Calculated properties

Formula, Case, Theory, Bond length r(N–N) in the defect center [angstrom]
gallium nitride, "interstitial N (Nᵢ), charge +1, Cs symmetry", PBEsol at r2SCAN's lattice, 1.268